formula, space group, system, theory, remark, result
tetragonal CaAl4, I4/mmm, "off-center substitutional Cl at the Al site, 4d Wyckoff site of Al", r²SCAN, not checked against measurements, "E_f − E_f,min for Cl sites, Al-rich limit bounded by zero native defect formation energy 0.98 eV; E_f − E_f,min for Cl sites, Ca-rich limit bounded by zero native defect formation energy 0.31 eV; relative formation energy of Cl (most stable site = 0) at chemical potentials midway between the two limits 0.31 eV"
orthorhombic LuSi, Cmcm, Cl interstitial, r²SCAN, not checked against measurements, "E_f − E_f,min for Cl sites, Lu-rich limit bounded by zero native defect formation energy 3.33 eV; E_f − E_f,min for Cl sites, Si-rich limit bounded by zero native defect formation energy 0.81 eV; relative formation energy of Cl (most stable site = 0) at chemical potentials midway between the two limits 1.55 eV"